Computed values

| formula | theory | valence offset (film less substrate) [eV] | conduction offset (film less substrate) [eV] |
|---|---|---|---|
| hexagonal MoS2 (0001)/tetragonal CuGaSe2 (101) stack | r²SCAN+rVV10 with HSE06 band edges | -0.462 | -0.379 |
| P21 HfZrO4(001) [ferroelectric hafnia (100)] on Cmc21 Si2N2O(110) | r²SCAN+rVV10 with HSE06 band edges | -1.46 | -2.39 |
| cubic SrS (100)/tetragonal Ba2ZrO4 (001) stack | r²SCAN+rVV10 with HSE06 band edges | 1.38 | 0.191 |
| rhombohedral Al2O3 (01-12)/cubic CdTe (110) stack | r²SCAN+rVV10 with HSE06 band edges | -3.03 | 3.87 |
| monoclinic PbTi3O7 (001)/cubic BeS (111)A stack, lattice match 2 | r²SCAN+rVV10 with HSE06 band edges | -0.825 | -1.62 |
| monoclinic Al2O3 (100)/tetragonal AlInAs2 (001) [zincblende (100)] stack | r²SCAN+rVV10 with HSE06 band edges | -3.47 | 1.77 |
| P42/mnm FeGa3(001) on F-43m InAs(100) | r²SCAN+rVV10 with HSE06 band edges | 0.00494 | 0.635 |
| Pnma La2TiO5(001) on F-43m ScPtSb(110) | r²SCAN+rVV10 with HSE06 band edges | -4.02 | 0.302 |
| cubic GaSb (110)/anti-Ruddlesden-Popper Ca4P2O (001) stack | r²SCAN+rVV10 with HSE06 band edges | 1.57 | 0.147 |
| Pnma LaAsTe(101) on P4/nmm NaMgAs(001) | r²SCAN+rVV10 with HSE06 band edges | -0.119 | -1.42 |
| C2/c BiO2(11-1) on P-4m2 HgCdTe2(001) [zincblende (100)] | r²SCAN+rVV10 with HSE06 band edges | -1.88 | 0.00148 |
| Fd-3m MgSc2S4(100) on Fd-3m Si(100), fit 2 | r²SCAN+rVV10 with HSE06 band edges | -1.33 | 0.158 |